Computed values

Q: What does r²SCAN give for monoclinic Ba2BiSbO6 [C2/m]?
A: The ΔHf is -2.24 eV atom⁻¹.

Task: estimate the r²SCAN result for Ca2PtTe [Fm-3m].
Answer: ΔHf -1.15 eV atom⁻¹

Task: estimate the r2SCAN+rVV10 result for hexagonal K-Na-Bi compound K2NaBi [P63/mmc].
Answer: ΔHf -0.53 eV atom⁻¹

Task: estimate the r²SCAN result for PtCdSn [R-3m].
Answer: ΔHf -0.45 eV atom⁻¹

Q: What does r²SCAN give for trigonal ordered Hf1.5Zr0.5PbC [P3m1]?
A: The ΔHf is -0.74 eV atom⁻¹.

Task: estimate the r2SCAN+D4 result for TaO2I [Cmcm].
Answer: ΔHf -2.38 eV atom⁻¹

Q: What does r2SCAN+rVV10 give for tetragonal Pb5Bi2O4F8 [I4/mmm]?
A: The ΔHf is -2.11 eV atom⁻¹.

Q: What does r²SCAN give for hexagonal Y-In compound YIn2 [P6/mmm]?
A: The ΔHf is -0.54 eV atom⁻¹.